Simulation summary

Q: What does DFT (r2SCAN) give for a (1 3 0) slab of Th₃Cd₂C (Cmmm)?
A: The surface energy γ is 1.14 J/m².

Task: estimate the DFT (r2SCAN) result for BaPdCd₂ (Cmcm).
Answer: total magnetic moment per atom 0.00 μB/atom

Task: estimate the Boltzmann equation in r²SCAN result for BaY₂MgO₅ (Pnma) (temperature: 300).
Answer: κ_l,avg at T = 300 K (r²SCAN) 4.26 W/(m K), κ_lat along the lowest-conductivity axis (T = 300 K, BTE, r²SCAN) 3.91 W/(m K), ratio of κ_L in the most conductive direction to that in the least conductive at 300 K (Boltzmann transport, r²SCAN) 1.23, average phonon broadening relative to mode frequency at 300 K from the BTE with the r2SCAN functional 2.07 % and Wigner coherence term as a fraction of the total lattice thermal conductivity at 300 K (r2SCAN, Boltzmann transport) 13.53 %

Q: What does harmonic phonons (r²SCAN+U, with PBEsol+U's Born charges) give for pyrochlore Lu₂V₂O₇ (Fd3̄m) (element: Lu)?
A: The r2SCAN+U frequency of the lowest zone-center optical mode (imaginary reported as negative) is 35 cm⁻¹, the highest zone-centre mode frequency from r²SCAN+U, neglecting LO–TO splitting is 766 cm⁻¹, the lowest phonon frequency at cell-doubling wave vectors (r2SCAN+U, negative if imaginary) is 20 cm⁻¹, the largest imaginary phonon frequency (r2SCAN+U, reported as negative, 0 if none) is 0 cm⁻¹, the highest r2SCAN+U phonon frequency is 788 cm⁻¹ and the average phonon frequency (r2SCAN+U) is 332 cm⁻¹.